First-principles data

Task: estimate the r²SCAN+rVV10 result for single V atom on free-standing ML 1T-SnS2 with a top-bottom S vacancy pair at the shortest possible separation (at the lowest-energy site) (remark: the spin state depends on the k-mesh; a lower state that displaces an atom of the sheet isn't counted).
Answer: Hirshfeld moment of V 1.87 μB and net spin moment 3 μB